Relaxed structures from a DFT study of atomic Si adsorbed on Si-terminated tetragonal WSi2(112) precovered with 12.9 O per nm²

They can include metastable forms and reference structures, such as a clean host or a free molecule. Learned potentials proposed many of the starting structures, and made any amorphous part.

A slab (O16Si61W24), relaxed in rev-vdW-DF2 with the first 48 atoms held:
101
Lattice="12.8777 0 0 -3.2607 9.6582 0 0 0 22.5" pbc="T T F"
Si 3.079 3.092 6
Si 9.518 3.092 6
Si -0.154 6.311 6
Si 6.285 6.311 6
Si 3.051 9.531 6
Si 9.49 9.531 6
Si 5.51 2.3 6.67
Si 11.949 2.3 6.67
Si 2.276 5.519 6.67
Si 8.715 5.519 6.67
Si -0.957 8.739 6.67
Si 5.482 8.739 6.67
W 1.479 1.485 7.322
W 7.918 1.485 7.322
W 4.685 4.705 7.322
W 11.124 4.705 7.322
W 1.451 7.924 7.322
W 7.89 7.924 7.322
Si 3.887 0.671 7.973
Si 10.326 0.671 7.973
Si 0.654 3.89 7.973
Si 7.093 3.89 7.973
Si 3.86 7.109 7.973
Si 10.299 7.109 7.973
Si 3.085 3.098 8.643
Si 9.524 3.098 8.643
Si -0.148 6.317 8.643
Si 6.29 6.317 8.643
Si 3.057 9.537 8.643
Si 9.496 9.537 8.643
W 5.493 2.283 9.294
W 11.932 2.283 9.294
W 2.26 5.503 9.294
W 8.699 5.503 9.294
W -0.973 8.722 9.294
W 5.465 8.722 9.294
Si 1.462 1.468 9.946
Si 7.901 1.468 9.946
Si 4.668 4.688 9.946
Si 11.107 4.688 9.946
Si 1.435 7.907 9.946
Si 7.874 7.907 9.946
Si 3.893 0.676 10.616
Si 10.332 0.676 10.616
Si 0.66 3.896 10.616
Si 7.099 3.896 10.616
Si 3.866 7.115 10.616
Si 10.304 7.115 10.616
W 9.51 3.096 11.192
W -0.148 6.298 11.195
W 6.287 6.314 11.227
W 3.069 9.517 11.177
W 9.497 9.549 11.245
W 3.079 3.124 11.312
Si 5.558 2.28 11.948
Si 11.824 2.269 12.031
Si 8.698 5.604 12.029
Si -0.953 8.743 12.016
Si 5.396 8.665 12.041
Si 2.172 5.515 12.093
Si 7.978 1.52 12.542
Si 1.598 7.949 12.531
Si 1.625 1.437 12.558
Si 11.212 4.754 12.562
Si 4.79 4.694 12.671
Si 8.037 8.032 12.671
W 4.006 0.635 13.114
W 7.221 3.902 13.098
W 10.189 0.659 13.18
W 3.865 7.059 13.209
W 10.412 7.125 13.185
W 0.593 3.811 13.271
Si 3.499 2.871 13.976
O 9.046 3.869 14.531
O -0.551 7.025 14.486
O 5.787 0.67 14.591
O -0.13 2.638 14.703
O 5.812 7.083 14.728
Si 5.651 8.772 14.695
Si 6.777 5.721 14.779
Si 6.596 2.124 14.858
O 2.247 3.585 14.896
Si 9.55 5.479 14.94
Si 9.344 2.235 15.042
Si 1.914 5.213 15.02
O 3.199 6.162 15.031
Si 0.134 8.586 14.96
Si 2.968 8.685 14.971
Si 11.683 1.429 15.066
Si -0.536 5.434 15.083
Si -2.598 8.769 15.118
Si 5.276 3.964 15.273
O 8.126 5.982 15.719
O 12.564 0.216 15.798
O 7.902 1.96 15.846
O 1.553 8.313 15.803
O 4.393 8.93 15.815
O 10.908 5.213 15.893
O -1.172 8.983 15.931
O 10.593 2.144 16.131
O 0.752 5.46 16.163

A slab (O16Si61W24), relaxed in rev-vdW-DF2 with the first 48 atoms held:
101
Lattice="12.8777 0 0 -3.2607 9.6582 0 0 0 22.5" pbc="T T F"
Si 3.079 3.092 6
Si 9.518 3.092 6
Si -0.154 6.311 6
Si 6.285 6.311 6
Si 3.051 9.531 6
Si 9.49 9.531 6
Si 5.51 2.3 6.67
Si 11.949 2.3 6.67
Si 2.276 5.519 6.67
Si 8.715 5.519 6.67
Si -0.957 8.739 6.67
Si 5.482 8.739 6.67
W 1.479 1.485 7.322
W 7.918 1.485 7.322
W 4.685 4.705 7.322
W 11.124 4.705 7.322
W 1.451 7.924 7.322
W 7.89 7.924 7.322
Si 3.887 0.671 7.973
Si 10.326 0.671 7.973
Si 0.654 3.89 7.973
Si 7.093 3.89 7.973
Si 3.86 7.109 7.973
Si 10.299 7.109 7.973
Si 3.085 3.098 8.643
Si 9.524 3.098 8.643
Si -0.148 6.317 8.643
Si 6.29 6.317 8.643
Si 3.057 9.537 8.643
Si 9.496 9.537 8.643
W 5.493 2.283 9.294
W 11.932 2.283 9.294
W 2.26 5.503 9.294
W 8.699 5.503 9.294
W -0.973 8.722 9.294
W 5.465 8.722 9.294
Si 1.462 1.468 9.946
Si 7.901 1.468 9.946
Si 4.668 4.688 9.946
Si 11.107 4.688 9.946
Si 1.435 7.907 9.946
Si 7.874 7.907 9.946
Si 3.893 0.676 10.616
Si 10.332 0.676 10.616
Si 0.66 3.896 10.616
Si 7.099 3.896 10.616
Si 3.866 7.115 10.616
Si 10.304 7.115 10.616
W 9.509 3.099 11.186
W -0.15 6.304 11.196
W 6.289 6.307 11.221
W 3.067 9.521 11.179
W 9.503 9.554 11.227
W 3.076 3.096 11.348
Si 5.566 2.277 11.96
Si 11.822 2.298 11.986
Si 8.701 5.607 12.025
Si 5.403 8.659 12.024
Si -0.943 8.759 12.014
Si 2.18 5.54 12.059
Si 7.99 1.519 12.542
Si 1.604 7.953 12.537
Si 11.226 4.746 12.587
Si 4.812 4.688 12.654
Si 8.064 8.025 12.661
Si 1.507 1.385 12.786
W 4.021 0.636 13.136
W 10.216 0.635 13.139
W 7.244 3.899 13.099
W 0.663 3.881 13.201
W 3.88 7.057 13.206
W 10.436 7.118 13.183
Si 3.573 2.892 14.01
O 0.506 1.924 14.228
O 9.133 3.9 14.489
O -0.515 7.011 14.47
O 5.886 0.691 14.623
O 5.837 7.068 14.717
Si 5.678 8.758 14.668
Si 11.89 1.234 14.849
O 2.253 3.648 14.825
Si 6.782 5.693 14.8
Si 6.783 2.106 14.915
Si 9.575 2.287 14.935
Si 9.581 5.511 14.945
Si 1.924 5.27 15.002
O 3.236 6.181 15.03
Si 0.162 8.582 14.976
Si 3.012 8.698 14.976
Si -0.518 5.408 15.084
Si -2.558 8.631 15.187
Si 5.368 3.885 15.353
O 8.146 5.971 15.718
O 12.539 0.048 15.826
O 8.167 1.963 15.823
O 11.031 2.336 15.797
O 1.597 8.316 15.802
O 4.445 8.926 15.816
O 10.922 5.273 15.923
O -1.142 8.904 15.989
O 0.776 5.476 16.167

A slab (O16Si61W24), relaxed in rev-vdW-DF2 with the first 48 atoms held:
101
Lattice="12.8777 0 0 -3.2607 9.6582 0 0 0 22.5" pbc="T T F"
Si 3.079 3.092 6
Si 9.518 3.092 6
Si -0.154 6.311 6
Si 6.285 6.311 6
Si 3.051 9.531 6
Si 9.49 9.531 6
Si 5.51 2.3 6.67
Si 11.949 2.3 6.67
Si 2.276 5.519 6.67
Si 8.715 5.519 6.67
Si -0.957 8.739 6.67
Si 5.482 8.739 6.67
W 1.479 1.485 7.322
W 7.918 1.485 7.322
W 4.685 4.705 7.322
W 11.124 4.705 7.322
W 1.451 7.924 7.322
W 7.89 7.924 7.322
Si 3.887 0.671 7.973
Si 10.326 0.671 7.973
Si 0.654 3.89 7.973
Si 7.093 3.89 7.973
Si 3.86 7.109 7.973
Si 10.299 7.109 7.973
Si 3.085 3.098 8.643
Si 9.524 3.098 8.643
Si -0.148 6.317 8.643
Si 6.29 6.317 8.643
Si 3.057 9.537 8.643
Si 9.496 9.537 8.643
W 5.493 2.283 9.294
W 11.932 2.283 9.294
W 2.26 5.503 9.294
W 8.699 5.503 9.294
W -0.973 8.722 9.294
W 5.465 8.722 9.294
Si 1.462 1.468 9.946
Si 7.901 1.468 9.946
Si 4.668 4.688 9.946
Si 11.107 4.688 9.946
Si 1.435 7.907 9.946
Si 7.874 7.907 9.946
Si 3.893 0.676 10.616
Si 10.332 0.676 10.616
Si 0.66 3.896 10.616
Si 7.099 3.896 10.616
Si 3.866 7.115 10.616
Si 10.304 7.115 10.616
W 9.517 3.094 11.204
W -0.153 6.308 11.193
W 6.285 6.315 11.229
W 3.066 9.517 11.183
W 9.485 9.533 11.223
W 3.086 3.112 11.289
Si 5.546 2.27 11.95
Si 2.197 5.531 12.042
Si 8.695 5.59 12.036
Si 5.408 8.683 12.032
Si -0.984 8.767 12.024
Si 11.867 2.252 12.093
Si 11.208 4.771 12.535
Si 1.581 7.946 12.528
Si 1.554 1.484 12.604
Si 7.981 1.512 12.55
Si 8.003 8.042 12.646
Si 4.778 4.697 12.658
W 3.979 0.628 13.117
W 7.199 3.89 13.1
W 10.2 0.695 13.222
W 0.657 3.885 13.189
W 3.866 7.071 13.199
W 10.391 7.134 13.19
Si 3.476 2.884 13.931
O -0.632 6.903 14.543
O 5.722 0.648 14.61
O 8.968 3.856 14.553
O 5.754 7.077 14.705
Si 5.625 8.776 14.709
O 2.202 3.592 14.817
Si 6.729 5.72 14.762
Si 6.527 2.109 14.854
Si 9.494 5.477 14.939
Si 0.088 8.439 14.935
O -0.403 3.262 14.965
Si 1.845 5.23 15.021
O 3.147 6.16 15.007
Si 2.929 8.66 14.971
Si -2.578 8.95 15.01
Si 11.682 1.777 15.059
Si 9.261 2.227 15.088
Si -0.578 5.188 15.145
Si 5.228 3.965 15.264
O -0.124 0.605 15.566
O 8.068 5.998 15.705
O 1.516 8.248 15.787
O 4.351 8.917 15.817
O 7.817 1.938 15.867
O 10.82 5.171 15.901
O -1.172 9.014 15.88
O 10.498 2.154 16.193
O 0.718 5.38 16.211

A slab (O16Si60W24), relaxed in rev-vdW-DF2 with the first 48 atoms held:
100
Lattice="12.8777 0 0 -3.2607 9.6582 0 0 0 22.5" pbc="T T F"
Si 3.079 3.092 6
Si 9.518 3.092 6
Si -0.154 6.311 6
Si 6.285 6.311 6
Si 3.051 9.531 6
Si 9.49 9.531 6
Si 5.51 2.3 6.67
Si 11.949 2.3 6.67
Si 2.276 5.519 6.67
Si 8.715 5.519 6.67
Si -0.957 8.739 6.67
Si 5.482 8.739 6.67
W 1.479 1.485 7.322
W 7.918 1.485 7.322
W 4.685 4.705 7.322
W 11.124 4.705 7.322
W 1.451 7.924 7.322
W 7.89 7.924 7.322
Si 3.887 0.671 7.973
Si 10.326 0.671 7.973
Si 0.654 3.89 7.973
Si 7.093 3.89 7.973
Si 3.86 7.109 7.973
Si 10.299 7.109 7.973
Si 3.085 3.098 8.643
Si 9.524 3.098 8.643
Si -0.148 6.317 8.643
Si 6.29 6.317 8.643
Si 3.057 9.537 8.643
Si 9.496 9.537 8.643
W 5.493 2.283 9.294
W 11.932 2.283 9.294
W 2.26 5.503 9.294
W 8.699 5.503 9.294
W -0.973 8.722 9.294
W 5.465 8.722 9.294
Si 1.462 1.468 9.946
Si 7.901 1.468 9.946
Si 4.668 4.688 9.946
Si 11.107 4.688 9.946
Si 1.435 7.907 9.946
Si 7.874 7.907 9.946
Si 3.893 0.676 10.616
Si 10.332 0.676 10.616
Si 0.66 3.896 10.616
Si 7.099 3.896 10.616
Si 3.866 7.115 10.616
Si 10.304 7.115 10.616
W 9.501 3.098 11.209
W -0.15 6.305 11.185
W 6.281 6.32 11.23
W 3.067 9.527 11.187
W 9.496 9.525 11.221
W 3.092 3.13 11.286
Si 5.505 2.296 11.983
Si 2.165 5.507 12.023
Si -0.958 8.733 12.033
Si 11.842 2.227 12.068
Si 8.702 5.585 12.056
Si 5.375 8.63 12.113
Si 1.548 1.43 12.504
Si 8.009 1.504 12.519
Si 4.852 4.692 12.532
Si 1.573 7.967 12.529
Si 11.258 4.74 12.562
Si 8.056 8.017 12.661
W 3.95 0.656 13.142
W 10.213 0.636 13.196
W 0.688 3.779 13.211
W 7.189 3.899 13.175
W 3.768 7.011 13.233
W 10.445 7.087 13.196
Si 2.874 2.611 14.162
O -0.427 6.957 14.505
O 9.143 3.81 14.552
O 5.756 0.752 14.668
Si 5.79 8.703 14.729
Si 6.673 2.147 14.772
O -0.075 2.681 14.793
Si 7.055 5.759 14.806
O 3.233 6.057 14.852
Si 9.759 5.378 14.97
O 6.098 7.066 15.022
Si 0.163 8.525 14.98
Si 2.935 8.745 14.951
Si 11.753 1.45 15.08
Si 9.379 2.175 15.074
Si 2.166 4.816 15.116
Si -0.295 5.34 15.071
Si -2.567 8.712 15.129
O 3.151 3.526 15.554
O 4.419 8.873 15.696
O 12.614 0.194 15.772
O 8.369 5.911 15.794
O 1.586 8.325 15.84
O 7.892 1.942 15.851
O 11.13 5.101 15.866
O -1.144 8.909 15.951
O 10.615 2.065 16.169
O 0.972 5.295 16.168
